Calculations on cubic Cs2TlAgF6 (Fm-3m, #225) with r2SCAN+rVV10 yield a shear modulus of 17 GPa and a Young's modulus of 46 GPa.
Calculations on monoclinic NaBC5 (Pm, #6) (no spin) with r2SCAN yield a shear modulus of 81 GPa and a Young's modulus of 199 GPa.
With PBE, we obtain for D022 TaPd3 (I4/mmm) a shear modulus of 87 GPa and a Young's modulus of 231 GPa.
With r2SCAN, we obtain for orthorhombic BaGdMnAsTe2 (Cmcm, #63) a shear modulus of 26 GPa and a Young's modulus of 65 GPa.
With r2SCAN+rVV10, we obtain for orthorhombic CmPS (Pnma, #62) a shear modulus of 60 GPa and a Young's modulus of 147 GPa.
With r2SCAN, we obtain for orthorhombic PtAu7In2 (Cmmm, #65) (no spin) a shear modulus of 13 GPa and a Young's modulus of 38 GPa.
Calculations on cubic LiAlC (F-43m, #216) with r2SCAN+rVV10 yield a shear modulus of 147 GPa and a Young's modulus of 326 GPa.
Calculations on monoclinic CoPa2O6 (C2/m, #12) with r2SCAN+U yield a shear modulus of 59 GPa and a Young's modulus of 159 GPa.
Calculations on cubic Hf4Ni7Ga4 (P-43m, #215) with PBE yield a shear modulus of 42.9 GPa and a Young's modulus of 117 GPa.
With r2SCAN, we obtain for orthorhombic UMo2B6 (Immm, #71) (no spin) a shear modulus of 183 GPa and a Young's modulus of 446 GPa.
With PBE, we obtain for Ti5SiSb2 (I4/mcm) a shear modulus of 67 GPa and a Young's modulus of 169 GPa.
Calculations on monoclinic Ni3ZnB2 (C2/m, #12) with PBE yield a shear modulus of 85 GPa and a Young's modulus of 222 GPa.
With r2SCAN, we obtain for monoclinic Li2BeGeO4 (Pc, #7) a shear modulus of 68.4 GPa and a Young's modulus of 170 GPa.
With PBE, we obtain for alpha-La3Al11 a shear modulus of 47 GPa and a Young's modulus of 115 GPa.
With PBE, we obtain for MgZr2H6 (P-3m1) a shear modulus of 41 GPa and a Young's modulus of 108 GPa.
With r2SCAN, we obtain for orthorhombic ScPtGa4 (Cmcm, #63) (no spin) a shear modulus of 39 GPa and a Young's modulus of 103 GPa.
With r2SCAN, we obtain for ZnGeTeO6 (P312) a shear modulus of 67 GPa and a Young's modulus of 175 GPa.
With r2SCAN, we obtain for Tl2PtS2 (Immm) a shear modulus of 9 GPa and a Young's modulus of 26 GPa.
Calculations on rhombohedral V3Cr2B12 (R-3m, #166) with r2SCAN yield a shear modulus of 232 GPa and a Young's modulus of 530 GPa.
With PBE, we obtain for tetragonal Y2Rh2In (P4/mbm, #127) a shear modulus of 31.9 GPa and a Young's modulus of 86 GPa.
Calculations on monoclinic Cs6GaSb3 (P2_1/m, #11) with r2SCAN+rVV10 yield a shear modulus of 9 GPa and a Young's modulus of 23 GPa.
Calculations on CaBeC (P63/mmc) with r2SCAN yield a shear modulus of 83.9 GPa and a Young's modulus of 200 GPa.
Calculations on orthorhombic cesium niobate (CsNbO3) (Pbcm, #57) with r2SCAN yield a shear modulus of 9 GPa and a Young's modulus of 23 GPa.
With r2SCAN+U, we obtain for alpha-ferric oxide (R-3c, #167) a shear modulus of 92.8 GPa and a Young's modulus of 243 GPa. Experimentally, it has a shear modulus of 95.2 GPa (hematite, isotropic polycrystalline average) and a Young's modulus of 275 GPa (hematite).
Calculations on cubic Os2CrGe (Fm-3m, #225) with r2SCAN yield a shear modulus of 157 GPa and a Young's modulus of 398 GPa.
Calculations on orthorhombic chromium molybdate with r2SCAN+U yield a shear modulus of 34.1 GPa and a Young's modulus of 81 GPa.
With r2SCAN+rVV10, we obtain for monoclinic TlLuMgS3 (P2_1/m, #11) a shear modulus of 31 GPa and a Young's modulus of 78 GPa.
With r2SCAN, we obtain for cubic ordered Th3In0.5Al0.5 (Fm-3m, #225) a shear modulus of 38.9 GPa and a Young's modulus of 97 GPa.
With PBE, we obtain for tetragonal La3B12O2 (I4/mmm, #139) a shear modulus of 76 GPa and a Young's modulus of 184 GPa.
Calculations on LaB4 (P4/mbm) with PBE yield a shear modulus of 154.6 GPa and a Young's modulus of 356 GPa.
With r2SCAN+rVV10, we obtain for Li3BO3 (Pnma) a shear modulus of 25 GPa and a Young's modulus of 66 GPa.
With r2SCAN, we obtain for rhombohedral NaNdS2 (R-3m, #166) a shear modulus of 29 GPa and a Young's modulus of 72 GPa.